Simulation summary

1. OH on the Ir(211) surface at a hexafluoroacetylacetonate precoverage of 1.6 nm⁻², 1.82 nm² cell, hfac: hexafluoroacetylacetonate: RPBE//rev-vdW-DF2 (remark: the same calculation in rev-vdW-DF2 missed its lab check on clean surfaces) ΔEf [H₂O(g)/H₂(g) reference] -0.24 eV
2. CH₃O adsorbed on Rh(111) precovered with 2.5 Me-amd per nm², 1.57 nm² cell, Me-amd: N,N'-dimethylacetamidinate: RPBE//rev-vdW-DF2 (remark: the same calculation in rev-vdW-DF2 missed its lab check on clean surfaces) formation energy w.r.t. CH₄(g) + H₂O(g) + H₂(g) 2.01 eV